Simulation summary

r²SCAN+rVV10 run on rhombohedral HfTiCO (space group R3m) finished: DOS near EF (about ±0.4 eV) = 0.345 states/eV per atom
rSCAN run on rhombohedral MoCoAl₁₀ (space group R3̄), Zn_Al (next to 9 Al and 3 Co), doped with 10% zinc finished: DOS near EF (about ±0.4 eV) = 0.324 states/eV per atom
PW91 run on Zr3Ag (space group Pm-3m) finished: DOS near EF (about ±0.4 eV) = 1.267 states/eV per atom
PBE+D3(BJ) run on trigonal SnPtSe₄ (space group P3̄m1), N_Se (next to 3 Pt), 1 out of 16 finished: DOS near EF (about ±0.4 eV) = 0.254 states/eV per atom
DFT-LDA run on OsRu3B8 (space group Amm2), neutral N interstitial, 36-atom cell finished: DOS near EF (about ±0.4 eV) = 0.211 states/eV per atom
DFT (PBE) run on Fe (space group Fm-3m) (remark: doubtful) finished: DOS near EF (about ±0.4 eV) = 1.608 states/eV per atom
r2SCAN meta-GGA run on trigonal Zr₂NbC₂N (space group P3̄m1), Mo_Nb, 1 out of 4 finished: DOS near EF (about ±0.4 eV) = 0.238 states/eV per atom
optB86b-vdW run on CGe4Si7 (space group Cm), Ga substituting for Ge (next to 2 Ge and 2 Si), 25% Ga finished: DOS near EF (about ±0.4 eV) = 0.150 states/eV per atom
RPBE run on orthorhombic Ta₅Si₃ (space group Fmmm) finished: DOS near EF (about ±0.4 eV) = 0.361 states/eV per atom
DFT (PBEsol) run on trigonal Ti₂HfCN₂ (space group P3m1) finished: DOS near EF (about ±0.4 eV) = 0.339 states/eV per atom
DFT (PBEsol) run on rhombohedral LuFeGaO₄ (space group R3m), Fe_Lu⁰, simulation box of 28 atoms (remark: doubtful) finished: DOS near EF (about ±0.4 eV) = 0.433 states/eV per atom, spin polarization near the Fermi level = -98.19 %
DFT (PBEsol) run on orthorhombic PdPtSTe (space group Pmm2) (remark: doubtful) finished: DOS near EF (about ±0.4 eV) = 0.222 states/eV per atom
r²SCAN+rVV10 run on cubic CoTiF₆ (space group Fm3̄m) (remark: not the ground state) finished: DOS near EF (about ±0.4 eV) = 0.493 states/eV per atom, spin polarization near the Fermi level = -100 %, largest on-site spin moment = 2.661 μB
DFT-LDA run on CdSiP2 (space group P3m1), neutral Cu interstitial, 36-atom cell finished: DOS near EF (about ±0.4 eV) = 0.257 states/eV per atom
rev-vdW-DF2 run on ScNbC2 (space group R-3m), neutral Nb vacancy, under -0.5% of biaxial strain in the (0001) plane ({111} on the underlying cubic axes), 28-atom cell finished: DOS near EF (about ±0.4 eV) = 0.358 states/eV per atom
revPBE run on tetragonal La₂FeCoSi₂ (space group P4̄m2), Si_Fe⁰, simulation box of 24 atoms finished: DOS near EF (about ±0.4 eV) = 0.671 states/eV per atom, spin polarization near the Fermi level = 4.56 %, total spin moment per cell = 0.508 μB, largest on-site spin moment = 0.124 μB
DFT (PBEsol) run on orthorhombic GeC₂Si₅ (space group Amm2) finished: DOS near EF (about ±0.4 eV) = 0.179 states/eV per atom, formation energy referenced to the Amm2 phases of Ge₃Si₅ and C₃Si₅ = 157.9 meV atom⁻¹
DFT-LDA run on rhombohedral Si₂CGe (space group R3m), Si_Ge⁰ (site 1 of 2), simulation box of 32 atoms finished: DOS near EF (about ±0.4 eV) = 0.206 states/eV per atom
DFT (PBEsol) run on TaCo2Ag (space group P4/mmm), V substituting for Ta, 25% V finished: DOS near EF (about ±0.4 eV) = 0.648 states/eV per atom
GFN1-xTB (tight binding) run on trigonal LiTi₃S₆ (space group P3̄m1) finished: DOS near EF (about ±0.4 eV) = 0.758 states/eV per atom
DFT-LDA run on orthorhombic KFe₂S₃ (space group Cmcm) (remark: doubtful) finished: DOS near EF (about ±0.4 eV) = 0.577 states/eV per atom
DFT-LDA run on NbMoS4 (space group P-6m2), Bi substituting for Mo, 1 in 4 (remark: doubtful) finished: DOS near EF (about ±0.4 eV) = 0.524 states/eV per atom
DFT-LDA run on PtHg4 (space group Im-3m), Mg substituting for Hg, 25% Mg finished: DOS near EF (about ±0.4 eV) = 0.169 states/eV per atom
DFT (PBE) run on cubic Tc (space group Fm3̄m) finished: DOS near EF (about ±0.4 eV) = 1.084 states/eV per atom